Simulation summary

| compound | system | functional | remark | result |
|---|---|---|---|---|
| the reaction CHCCCHCHC* → CCHCHC* + CHC* on Rh(211) precovered with 5.6 O per nm² | 1.07 nm² cell | r2SCAN+rVV10//rev-vdW-DF2 | the same calculation in rev-vdW-DF2 missed its lab check on clean surfaces' barriers; the layer rearranges into a higher form than its reference, and a lower one may exist; the search may have missed a lower arrangement of the layer; the slab's lower magnetic state isn't used | activation barrier relative to the adsorbed reactant 1.11 eV; ETS − E(separately adsorbed products) 1.66 eV; transition-state energy relative to that on the clean surface, both referenced to the gas phase 1.35 eV |
| the reaction IrCp(CO)2* → IrCp(CO)* + CO* on Ir(111) precovered with 5.0 O per nm² | 1.61 nm² cell | RPBE//rev-vdW-DF2 | an adsorbate's ring lies on the surface, and has nearly left its metal | activation barrier relative to the adsorbed reactant 0.53 eV |
| the reaction cyclo[CH(SiI)CHCHCHCH]* → cyclo[CH(Si)CHCHCHCH]* + I* on Si-terminated HfSi(210) (axes b < c < a) | - | RPBE//rev-vdW-DF2 | - | activation barrier relative to the adsorbed reactant 0.26 eV |
| loss of one H atom from adsorbed CH2OH to the surface, forming HCHO* and H*, on Al-terminated Ni2Al3(10-11) | - | optB88-vdW//rev-vdW-DF2 | the same calculation in rev-vdW-DF2 missed its lab check | activation barrier relative to the adsorbed reactant 0.55 eV |
| reaction Cu(P(CH3)3)(Cp)* → Cu(cyclo[CCHCHCHCH])(P(CH3)3)* + H* on Al/Cu-terminated θ-CuAl2(101) | - | optB88-vdW//rev-vdW-DF2 | the same calculation in rev-vdW-DF2 missed its lab check; a bond is so stretched that an adsorbate may be little more than its pieces | activation barrier relative to the adsorbed reactant 1.25 eV |
| the reaction SiICH3* → SiCH3* + I* on Si/Ti-terminated Ti5Si3(0001) | - | rev-vdW-DF2 | this method missed its lab check; the program warned about an electronic state; the saddle is mainly another motion than the bond's breaking | activation barrier relative to the adsorbed reactant 0.69 eV |
| reaction Co(Me-amd)2* → Co(Me-amd)* + Me-amd* on Co/Si-terminated CoSi(100) precovered with 2.6 N(CH3)2 per nm² | 1.56 nm² cell, Me-amd: N,N'-dimethylacetamidinate | r2SCAN+rVV10//rev-vdW-DF2 | the same calculation in rev-vdW-DF2 missed its lab check on clean surfaces' barriers; the energy of spin polarization is rev-vdW-DF2's; a lower path may have been missed; DFT didn't follow the whole path; the slab's lower magnetic state isn't used; may be bound too weakly, as this method favours another spin | activation barrier relative to the adsorbed reactant 0.07 eV |
| the reaction SiCl2I* → SiClI* + Cl* on Sc/Si-terminated ScSi(010) (axes c < a < b) | - | rev-vdW-DF2 | this method missed its lab check | activation barrier relative to the adsorbed reactant 0.12 eV |
| the reaction Al(C2H5)3* → Al(C2H5)2* + C2H5* on Al/Ir-terminated IrAl(110) precovered with 9.8 F per nm² | 1.02 nm² cell | rev-vdW-DF2 | this method missed its lab check on clean surfaces' barriers; the surface itself rearranges; an adsorbed state may be short-lived; it may split as it lands; the layer has a lower arrangement that the search missed; the saddle has no imaginary mode on a rigid slab; the search may have missed a lower arrangement of the layer; may include a further rebuilding of the surface | activation barrier relative to the adsorbed reactant 0.00 eV |
| the reaction CH3C* → CH3* + C* on Al/Ru-terminated RuAl(110) | - | rev-vdW-DF2 | this method missed its lab check | activation barrier relative to the adsorbed reactant 1.67 eV |
| surface step N(CH3)2* → CH3N* + CH3* on Al-terminated ZrAl3(110) with the D0₂₃ structure | - | rev-vdW-DF2 | this method missed its lab check | activation barrier relative to the adsorbed reactant 2.13 eV |
| reaction Al(CH3CH(CH2)CH3)(dmap)* → Al(CH3CH(CH2)CH3)* + dmap* on Al/Cu-terminated η2-CuAl(001) (axes b < c < a) | dmap: 1-dimethylamino-2-propoxide | r2SCAN+rVV10//rev-vdW-DF2 | the same calculation in rev-vdW-DF2 missed its lab check; DFT didn't follow the whole path | activation barrier relative to the adsorbed reactant 1.59 eV |
| N2O* → NO* + N* on Mo(110) precovered with 1.7 C6H6/nm² | in-plane cell area 1.75 nm² | optB88-vdW//rev-vdW-DF2 | the same calculation in rev-vdW-DF2 missed its lab check on clean surfaces' barriers; an adsorbed state may be short-lived; it may split as it lands; the barrier may be too high, as the path starts above the reactants' lowest state; the layer rearranges into a higher form than its reference, and a lower one may exist; a lower path, on which other bonds change too, may exist | activation barrier relative to the adsorbed reactant 0.77 eV |
| the reaction SiCl2OC(CH3)(CHC(CH3)(O))* → acac* + SiCl2* on Co/Si-terminated CoSi2(110) | acac: acetylacetonate | optB88-vdW//rev-vdW-DF2 | the same calculation in rev-vdW-DF2 missed its lab check | activation barrier relative to the adsorbed reactant 0.46 eV |
| step SiH3Cl* → SiH2Cl* + H* on Si-precovered CsCl-type RuSi(110) (Ru/Si termination, 14.4 Si nm⁻²) | in-plane cell area 0.97 nm² | optB88-vdW//rev-vdW-DF2 | the same calculation in rev-vdW-DF2 missed its lab check on clean surfaces' barriers | activation barrier relative to the adsorbed reactant 0.80 eV; transition-state level on the energy profile, with the gas-phase reactant as zero 0.41 eV |
| SiH2Cl2* → SiH2Cl* + Cl* step on Si-terminated NbSi2(10-12) at a N(CH3)2 precoverage of 3.9 nm⁻² | in-plane cell area 1.53 nm² | optB88-vdW//rev-vdW-DF2 | the same calculation in rev-vdW-DF2 missed its lab check on clean surfaces' barriers; an adsorbed state may be short-lived; it may split as it lands; the barrier may be far too high, as the path may not begin at the reactant's lowest pose; the layer rearranges into a higher form than its reference, and a lower one may exist; getting through the layer probably has a higher barrier; the saddle is mainly another motion than the bond's breaking; further bonds break past the saddle | activation barrier relative to the adsorbed reactant 0.68 eV |